First-principles data

r2SCAN+rVV10 run on Cs₃ZrTeI₅ in Cmmm finished: calculated density = 4.41 g cm⁻³, signed distance to the hull of all other phases (positive above) = 70 meV/atom, energy of cohesion = 3.28 eV per atom